Formula; Symmetry; Case; Method; Remark; Result
the reaction Ir(CH2CHCHCH2)Cp(g) + 18 HCOOH(g) → Ir(s) + 27 CO(g) + 29/2 H2(g) + 9 H2O(g); -; -; ωB97M-V with measured sublimation enthalpies; this method missed its lab check; reaction enthalpy at 298 K 15.79 eV
HfO2; P21/c; baddeleyite cell with a < b < c and monoclinic angle 100°, compressed in the [001] direction, free to deform laterally and in shear; r2SCAN; "the structure may change to another form before the highest stress; past the first instability in r2SCAN"; minimum phonon frequency over q-points commensurate with a small supercell at a compressive strain of 30% (excluding acoustic modes at Γ, imaginary given as negative) -4.01 THz